Computed values

* AlAgY [Imm2]: PET-OMat-S (machine-learned potential) lowest q = 0 optical phonon frequency ν<sub>opt</sub> (minus sign if imaginary) 64.63 cm-1
* CuAu-type GaInP<sub>2</sub>: GGA-PBEsol Debye temperature Θ<sub>D</sub> from the average sound velocity 350.5 K